Calculated properties

We ran PBEsol + Landauer transport on the [1-100] symmetric tilt grain boundary with boundary plane (22-41) in hcp Zr (remark: the same calculation in r2SCAN missed its lab check; may depend on the cell's size) and found that its AR is 2.52 fΩ m², its mean electron reflection probability is 56.7 % and its areal Landauer conductance is 0.2249 ×10¹⁵ S/m².

We ran PBEsol + Landauer transport on the asymmetric 73° grain boundary (4 -1 -3)/(-2 1 15) in D023 Al3Zr (remark: the same calculation in r2SCAN missed its lab check on pure metals' clean boundaries) and found that its AR is 2.87 fΩ m², its mean reflection coefficient for electrons arriving from the (4 -1 -3) grain is 58.2 %, its mean reflection coefficient for electrons arriving from the (-2 1 15) grain is 46.5 % and its areal Landauer conductance is 0.1824 ×10¹⁵ S/m².

When the bcc tungsten (110) junction with an approximately 10 Å thick melt-quenched Ta2N film at the interface (small samples, N = 3, lowest-energy one taken, film stack named from the bottom layer upward, close-packed directions parallel) is calculated with LAK + Landauer transport (remark: the same calculation in r2SCAN missed its lab check on sharp joins of pure metals; a learned potential made the glass; the film is partly ordered), the AR is 4.36 fΩ m², the mean electron reflection probability is 75.3 % and the areal Landauer conductance is 0.1729 ×10¹⁵ S/m².

When the bcc Mo(110) / about 7 Å of melt-quenched MoO2 / bcc Mo(110) junction (the lowest in energy of 3 small samples, listed from the bottom up, close-packed rows parallel) is calculated with LDA + Landauer transport (remark: the same calculation in r2SCAN missed its lab check on sharp joins of pure metals; a learned potential made the glass; the film has reacted with the leads; its magnetic state is unsure), the AR is 5.48 fΩ m², the mean electron reflection probability is 86.9 % and the areal Landauer conductance is 0.1585 ×10¹⁵ S/m².

We ran PBEsol + Landauer transport on the Σ33 (714)[11-2] symmetric tilt grain boundary in fcc Al (remark: the same calculation in r2SCAN missed its lab check) and found that its AR is 0.347 fΩ m², its mean electron reflection probability is 34.0 % and its areal Landauer conductance is 0.9795 ×10¹⁵ S/m².

We ran LAK + Landauer transport on the Σ97 (978)[11-2] symmetric tilt grain boundary in bcc Mo (remark: the same calculation in r2SCAN missed its lab check) and found that its AR is 0.823 fΩ m², its mean electron reflection probability is 48.8 % and its areal Landauer conductance is 0.5937 ×10¹⁵ S/m².

We ran LAK + Landauer transport on the Σ13 [-111](431) symmetrical tilt grain boundary in fcc copper (remark: the same calculation in r2SCAN missed its lab check) and found that its AR is 0.147 fΩ m², its mean electron reflection probability is 14.5 % and its areal Landauer conductance is 0.9875 ×10¹⁵ S/m².

When the fcc Ir(111) / 4 atomic planes of fcc Al(111) / fcc Ir(111) junction (listed from the bottom up, strained by up to 2.5%, close-packed rows parallel, the two leads twinned) is calculated with PBEsol+SOC + Landauer transport (remark: the same calculation in r2SCAN missed its lab check on sharp joins of pure metals; an idealized interface; a layer is distorted or partly rebuilt), the AR is 1.72 fΩ m², the mean electron reflection probability is 75.3 % and the areal Landauer conductance is 0.4392 ×10¹⁵ S/m².

When the bcc W(110)/W(110) interface with 7 × 10¹⁴ Si atoms/cm² between the two sides (bottom-to-top order, close-packed directions parallel) is calculated with LAK + Landauer transport (remark: the same calculation in r2SCAN missed its lab check on sharp joins of pure metals; an idealized interface; a lower structure may exist), the AR is 1.61 fΩ m², the mean electron reflection probability is 52.9 % and the areal Landauer conductance is 0.3284 ×10¹⁵ S/m².

When the bcc W(110) / 3 atomic planes of Ta-terminated rock-salt TaN(111) / fcc Cu(111) junction (stacking sequence from the bottom, 10:9:12 surface-cell match, coherency strain at most 4.1%, relative azimuthal rotation of close-packed rows between neighbours 0° then 29°) is calculated with LAK + Landauer transport (remark: the same calculation in r2SCAN missed its lab check on sharp joins of pure metals; an idealized interface), the AR is 3.04 fΩ m², the average reflection probability R for electrons incident from the lower W side is 67.3 %, the electron reflection coefficient R (mean), top Cu side incidence is 78.5 % and the areal Landauer conductance is 0.2394 ×10¹⁵ S/m².

We ran r2SCAN + Landauer transport on the Si-terminated fluorite CoSi2(111) / Si-terminated fluorite NiSi2(111) junction (bottom-up, ≤ 0.7% lattice strain, aligned close-packed directions) (remark: this method missed its lab check on sharp joins of pure metals; an idealized interface) and found that its AR is 2.19 fΩ m², its average electron reflection probability R from the lower CoSi2 side is 66.7 %, its ⟨R⟩ from the top NiSi2 side is 53.1 % and its areal Landauer conductance is 0.2737 ×10¹⁵ S/m².

When the Σ19 (331)[1-10] symmetric tilt grain boundary in fcc Ir is calculated with r2SCAN + Landauer transport (remark: this method missed its lab check), the AR is 0.656 fΩ m², the mean electron reflection probability is 56.6 % and the areal Landauer conductance is 0.8623 ×10¹⁵ S/m².

When the L12-Al3Sc(111)/O (27.7 nm⁻²)/L12-Al3Sc(111) stack (sequence from the lowest layer up, close-packed rows parallel, top and bottom leads aligned) is calculated with r2SCAN + Landauer transport (remark: this method missed its lab check on sharp joins of pure metals; an idealized interface; tunneling, so only an order of magnitude; a lower structure may exist), the AR is 280 fΩ m², the mean electron reflection probability is 99.4 % and the areal Landauer conductance is 0.003543 ×10¹⁵ S/m².

We ran r2SCAN + Landauer transport on the Σ17 (410)[001] symmetric tilt grain boundary in rock-salt TiN (remark: this method missed its lab check on pure metals' clean boundaries; may not be converged) and found that its AR is 2.72 fΩ m², its mean electron reflection probability is 76.1 % and its areal Landauer conductance is 0.2796 ×10¹⁵ S/m².

We ran PBEsol + Landauer transport on the hcp Ru(10-10) / 6.9 Cl atoms per nm² / hcp Ru(10-10) junction (listed from the bottom up, close-packed rows parallel) (remark: the same calculation in r2SCAN missed its lab check on sharp joins of pure metals; an idealized interface) and found that its AR is 1.08 fΩ m², its mean electron reflection probability is 60.4 % and its areal Landauer conductance is 0.5580 ×10¹⁵ S/m².

When the Σ3 (55-1)/(117)[1-10] asymmetric tilt grain boundary in fluorite NiSi2 is calculated with r2SCAN + Landauer transport (remark: this method missed its lab check on pure metals' clean boundaries; may not be converged), the AR is 3.79 fΩ m², the mean reflection coefficient for electrons arriving from the (55-1) grain is 67.7 %, the mean reflection coefficient for electrons arriving from the (117) grain is 66.1 % and the areal Landauer conductance is 0.1764 ×10¹⁵ S/m².

When the [1-210] symmetric tilt grain boundary with boundary plane (10-12) in hcp Hf is calculated with PBEsol+SOC + Landauer transport (remark: the same calculation in r2SCAN missed its lab check), the AR is 1.15 fΩ m², the mean electron reflection probability is 39.0 % and the areal Landauer conductance is 0.3390 ×10¹⁵ S/m².

When the Σ11 (332)[1-10] symmetric tilt grain boundary in CsCl-type RuAl is calculated with LAK + Landauer transport (remark: the same calculation in r2SCAN missed its lab check on pure metals' clean boundaries), the AR is 1.40 fΩ m², the mean electron reflection probability is 66.0 % and the areal Landauer conductance is 0.4705 ×10¹⁵ S/m².

When the bcc Mo(110)/fcc Cu(111) interface with 7.8 Cl atoms/nm² (stack order bottom → top, 11:14 coincidence-lattice match, strained by at most 1.7%, twist angle 4° between consecutive crystals' close-packed rows) is calculated with PBEsol + Landauer transport (remark: the same calculation in r2SCAN missed its lab check on sharp joins of pure metals; an idealized interface), the AR is 1.93 fΩ m², the average reflection probability R for electrons incident from the lower Mo side is 70.1 %, the electron reflection coefficient R (mean), top Cu side incidence is 67.9 % and the areal Landauer conductance is 0.3574 ×10¹⁵ S/m².

We ran PBEsol + Landauer transport on the Σ3 (112)[1-10] symmetric tilt grain boundary in CsCl-type NiAl (remark: the same calculation in r2SCAN missed its lab check on pure metals' clean boundaries) and found that its AR is 0.280 fΩ m², its mean electron reflection probability is 22.7 % and its areal Landauer conductance is 0.8113 ×10¹⁵ S/m².

We ran LAK + Landauer transport on the fcc Rh(111)/Ta-terminated rocksalt TaN(111)/fcc Rh(111) heterostructure with a TaN thickness of 15 atomic planes (bottom-to-top order, 4:3:4 commensurate interface supercell (surface cells per layer), max. strain 0.1%, layer-to-layer twist of close-packed rows 30°, then 30°, top electrode twinned with respect to the bottom one) (remark: the same calculation in r2SCAN missed its lab check on sharp joins of pure metals; an idealized interface; a lower structure may exist) and found that its AR is 1.94 fΩ m², its mean electron reflection probability is 81.2 % and its areal Landauer conductance is 0.4180 ×10¹⁵ S/m².

When the hcp Ru(0001) / 7.3 N atoms per nm² / CsCl-type NiAl(110) junction (listed from the bottom up, matched at 13:7 surface cells, strained by up to 1.1%, close-packed rows parallel) is calculated with LAK + Landauer transport (remark: the same calculation in r2SCAN missed its lab check on sharp joins of pure metals; an idealized interface; a lower structure may exist), the AR is 1.57 fΩ m², the average reflection probability R for electrons incident from the lower Ru side is 75.0 %, the ⟨R⟩ from the top NiAl side is 58.5 % and the areal Landauer conductance is 0.4248 ×10¹⁵ S/m².

When the fcc Cu(111) / Al3-terminated C15 Al2La(111) junction (stack order bottom → top, 16:3 coincidence-lattice match, strained by at most 0.8%, twist angle 30° between consecutive crystals' close-packed rows) is calculated with r2SCAN + Landauer transport (remark: this method missed its lab check on sharp joins of pure metals; an idealized interface; a lower structure may exist), the AR is 1.91 fΩ m², the average reflection probability R for electrons incident from the lower Cu side is 74.3 %, the ⟨R⟩ from the top Al2La side is 34.7 % and the areal Landauer conductance is 0.2859 ×10¹⁵ S/m².

When the Rh(111)/CoSi(001) (fcc/B20) heterointerface (stack order bottom → top, 15:5 coincidence-lattice match, strained by at most 1.6%, twist angle 3° between consecutive crystals' close-packed rows) is calculated with LDA + Landauer transport (remark: the same calculation in r2SCAN missed its lab check on sharp joins of pure metals; an idealized interface; sensitive to the cell, as the crystal has few channels; its magnetic state is unsure), the AR is 16.3 fΩ m², the average reflection probability R for electrons incident from the lower Rh side is 98.0 %, the ⟨R⟩ from the top CoSi side is 42.2 % and the areal Landauer conductance is 0.04291 ×10¹⁵ S/m².

When the δ-Ni2Si(010) / 4 atomic planes of hcp Ru(0001) / δ-Ni2Si(010) junction (stacking sequence from the bottom, 2:11:2 surface-cell match, coherency strain at most 2.3%, relative azimuthal rotation of close-packed rows between neighbours 1° then 1°) is calculated with LAK + Landauer transport (remark: the same calculation in r2SCAN missed its lab check on sharp joins of pure metals; an idealized interface), the AR is 2.28 fΩ m², the mean electron reflection probability is 59.5 % and the areal Landauer conductance is 0.2609 ×10¹⁵ S/m².

When the bcc W(110) / 15.1 O atoms per nm² / fcc Cu(111) junction (listed from the bottom up, matched at 14:18 surface cells, strained by up to 1.3%, each crystal's close-packed rows turned from the last one's by 6°) is calculated with r2SCAN + Landauer transport (remark: this method missed its lab check on sharp joins of pure metals; an idealized interface), the AR is 6.08 fΩ m², the average reflection probability R for electrons incident from the lower W side is 82.6 %, the electron reflection coefficient R (mean), top Cu side incidence is 87.5 % and the areal Landauer conductance is 0.1399 ×10¹⁵ S/m².

We ran PBEsol + Landauer transport on the TaN (31-44) twin boundary (WC type) (remark: the same calculation in r2SCAN missed its lab check on pure metals' clean boundaries; a lower structure may exist; sensitive to the cell, as the crystal has few channels) and found that its AR is 57.1 fΩ m², its mean electron reflection probability is 69.4 % and its areal Landauer conductance is 0.01215 ×10¹⁵ S/m².

We ran r2SCAN + Landauer transport on the hcp Ru(0001) / Zr-terminated CrB-type ZrSi(010) junction (stack order bottom → top, 15:7 coincidence-lattice match, strained by at most 2.1%, twist angle 5° between consecutive crystals' close-packed rows) (remark: this method missed its lab check on sharp joins of pure metals; an idealized interface) and found that its AR is 3.38 fΩ m², its average reflection probability R for electrons incident from the lower Ru side is 88.5 %, its ⟨R⟩ from the top ZrSi side is 41.2 % and its areal Landauer conductance is 0.1918 ×10¹⁵ S/m².

When the hcp Ru(0001) / ~10 Å melt-quenched TaN / hcp Ru(0001) junction (small samples, N = 3, lowest-energy one taken, film stack named from the bottom layer upward, close-packed directions parallel) is calculated with PBEsol + Landauer transport (remark: the same calculation in r2SCAN missed its lab check on sharp joins of pure metals; a learned potential made the glass), the AR is 4.38 fΩ m², the mean electron reflection probability is 88.1 % and the areal Landauer conductance is 0.2008 ×10¹⁵ S/m².

When two FeB-type TiSi(010) electrodes joined by 7.7 O atoms per nm² (bottom-to-top order, close-packed directions parallel) is calculated with r2SCAN + Landauer transport (remark: this method missed its lab check on sharp joins of pure metals; an idealized interface; it has moments that may be an artifact), the AR is 6.28 fΩ m², the mean electron reflection probability is 61.1 % and the areal Landauer conductance is 0.09726 ×10¹⁵ S/m².

When the Σ31 (651)[-111] symmetric tilt grain boundary in fcc Rh is calculated with r2SCAN + Landauer transport (remark: this method missed its lab check; may not be converged), the AR is 0.330 fΩ m², the mean electron reflection probability is 43.4 % and the areal Landauer conductance is 1.313 ×10¹⁵ S/m².

We ran PBEsol+SOC + Landauer transport on the Σ53 (6-41)[11-2] symmetric tilt grain boundary in bcc Ta (remark: the same calculation in r2SCAN missed its lab check; may depend on the cell's size) and found that its AR is 1.05 fΩ m², its mean electron reflection probability is 65.0 % and its areal Landauer conductance is 0.6176 ×10¹⁵ S/m².